Simulation summary

HSE predicts that interstitial O near the interface of amorphous HfO2 on amorphous In3GaZn2O8 (1.0 Å into the amorphous HfO2 from interface 1, bonded to 2 Hf + 1 O + 1 Zn at charge +2, bonded to 1 Hf + 1 In + 1 Zn at charge -2) (remark: one site in one model; this method missed its lab check) has a transition level above valence band of amorphous HfO2 (0/-2) of 2.02 eV and a transition level below conduction band of amorphous HfO2 (0/-2) of 3.53 eV.
HSE predicts that Hf_Si close to the HfO2–Si(001) interface (2.7 Å into the Si from interface 2, the lower (001) face of Si against HfO2, at a site bonded to 4 Si) (remark: one site in one model; one charge is only metastable; not converged with the cell's size) has a transition level above valence band of amorphous HfO2 (0/-1) of 4.18 eV and a transition level below conduction band of amorphous HfO2 (0/-1) of 1.37 eV.
HISS gives oxygen-vacancy–hydrogen complex near the interface of an amorphous HfO2 film on amorphous SiO2 (z = 5.5 Å into amorphous SiO2, with z = 0 at interface 1) (remark: one site in one model; a metastable level in HSE06; the passivant doesn't stay bonded at the defect; the same calculation in HSE06 missed its lab check) a transition level above valence band of amorphous HfO2 (+3/+2) of 2.81 eV.
HSE gives N_O near the a-HfO2/a-InGa3Zn2O8 interface (mixed Ga/In coordination (2 Ga, 1 In), 2.3 Å inside a-InGa3Zn2O8 from interface 1) (remark: one site in one model; a metastable level; the glass itself may hold the carrier; includes a wider rearrangement of the stack; not converged with the cell's size; this method missed its lab check) a transition level above valence band of amorphous HfO2 (+2/+1) of 1.58 eV and a transition level below conduction band of amorphous HfO2 (+2/+1) of 3.98 eV.
HISS gives interstitial O near the interface of amorphous HfO2 on amorphous Al2O3 (5.1 Å into the amorphous Al2O3 from interface 2, bonded to 2 O at charge +2, bonded to 3 Al at charge -2) (remark: one site in one model; a metastable level in HSE06; the defect moves or rebonds away from this site; the same calculation in HSE06 missed its lab check) a transition level above valence band of amorphous HfO2 (0/-1) of 2.59 eV.